Calculations on Ba2LaNbO6 (C2/m, monoclinic) with PW91 yield a calculated E_g^dir of 3.220 eV. With DFT (PBEsol), we obtain for Lu2ScAlO6 (R-3, rhombohedral) (shear strain of +2.25% between the [1-100] and [0001] directions) a calculated E_g^dir of 4.178 eV. Calculations on LiHNb2O6 (R3, rhombohedral) (at 3 GPa) with TPSS yield a calculated E_g^dir of 3.269 eV. With HSE06 hybrid DFT, we obtain for cubic K2SnCl6 (Fm-3m) (+1.5% biaxial strain in the (001) plane) a calculated E_g^dir of 3.763 eV. Calculations on GeSc2Se2Te2 (Imm2, orthorhombic) ((001) plane strained biaxially by -2%) with r²SCANh (remark: doubtful: the step to a band edge, which was taken from another method's bands, may not hold here) yield a calculated E_g^dir of 0.868 eV. With DFT (PBE), we obtain for ZrSn3S8 (R-3m, rhombohedral) ((0001) plane strained biaxially by +1.5%) a calculated E_g^dir of 0.671 eV. Calculations on CuAu-ordered InGaSb2 (shear strain of +5.4% between the [100] and [001] directions) with r2SCAN meta-GGA (remark: doubtful: the gap is so narrow that the bands may be crossed or inverted) yield a calculated E_g^dir of 0.130 eV. Measurements on unstrained Ga0.5In0.5Sb (alloy, F-43m) find a band gap of 0.34 eV. Calculations on In2Ga3AlN6 (Cm) (-1.2% biaxial strain in the (100) plane) with DFT (PBE) yield a calculated E_g^dir of 0.985 eV.